DFT results

When 2H-Si(0001) (9.5-Å-thick slab passivated with hydrogen) is calculated with SCAN, the ionization potential is 4.9 eV.
We ran HSE06 on a freestanding sheet of VScAs2Br2 [#6] (1-layer slab) (remark: doubtful) and found that its ionization potential is 5.5 eV.